| compound | symmetry | case | method | electron affinity [eV] |
|---|---|---|---|---|
| BiSbTe₃ | P2/m, #10 | free-standing 2D crystal, 1 layer | r2SCAN+D3(BJ) | 4.16 |
| ordered Cd₀.₅Hg₀.₅S | - | thin (112̄0)-oriented layer, about 8 Å thick ({110} on the underlying cubic axes) | RPBE+D3 | 4.50 |